Computed values

Within r2SCAN+rVV10 and r2SCAN, GaSiAsSe (P3m1) is found to have a wavenumber ν̃ of the most intense IR line of 216 cm⁻¹, an intensity of the strongest IR band of 278 km/mol, a total IR intensity of 471 km/mol and a frequency of the highest polar LO mode of 450 cm⁻¹. Within r²SCAN, LaKO2 (R-3m) is found to have a dω/dP of the highest-frequency phonon of 4.6 cm-1/GPa, a γ_i of the highest-frequency mode of 0.74, a minimum Grüneisen coefficient of vibrational modes with wavenumbers of at least 50 cm-1 of 0.43 and a K_0 of 68 GPa. InBa3Se4Cl (I4/mcm) was studied in r2SCAN+rVV10 and r2SCAN, where its wavenumber ν̃ of the most intense IR line equals 87 cm⁻¹, its intensity of the strongest IR band equals 358 km/mol, its total IR intensity equals 1711 km/mol and its frequency of the highest polar LO mode equals 263 cm⁻¹. Within r²SCAN, MgBaB2O5 (P21/c) (at 300 K) is found to have a cubic anharmonic force as a percentage of the harmonic force at classical thermal displacements of 13, a percent of heat-carrying phonon scattering due to four-phonon processes of 14 and a coherence contribution to lattice thermal conductivity in percent of 22. Within r2SCAN+rVV10 and r2SCAN, ZnCd3Se4 (P-43m) (remark: signs depend on the cell's orientation) is found to have an e14 coefficient of 0.19 C m⁻². CuInSe2 (P3m1) was studied in r2SCAN+rVV10, where its average on-site force constant of Cu equals 61 N/m, its average on-site force constant of In equals 128 N/m and its average on-site force constant of Se equals 122 N/m. V3Sr2O8 (C2/m) was studied in r2SCAN+U, where its maximum phonon wavenumber equals 789 cm⁻¹ and its highest LO phonon frequency at Γ equals 789 cm⁻¹. perovskite GaHoO3 (at 300 K) was studied in r²SCAN, where its cubic anharmonic force as a percentage of the harmonic force at classical thermal displacements equals 14, its percent of heat-carrying phonon scattering due to four-phonon processes equals 7 and its coherence contribution to lattice thermal conductivity in percent equals 7.